Calculated properties

Compound & System & Functional & Remark & Shortest distance from the molecule's Ti to an inhibitor's S [angstrom] & Shortest adsorbate–surface Cl–Ti distance (Cl of the adsorbate, Ti of the surface) [angstrom] & Shortest adsorbate–surface Ti–O distance (Ti of the adsorbate, O of the surface) [angstrom] & Height of the precursor's Ti relative to the undisturbed layer's topmost non-H atom [angstrom] & net Bader charge on the adsorbed molecule [e] \\
\hline
amorphous TiO2 with 4.1 OH per nm² & TiCl4 adsorbed on a full inhibitor layer of butanethiol (bound by BuSH + OH* → C4H9S* + H2O; 2.7 per nm²), less one molecule per cell,, 1.46 nm² cell & r2SCAN+rVV10 & one patch of a glass that a learned potential made & 2.63 & 2.50 & 2.08 & -1.5 & -0.15 \\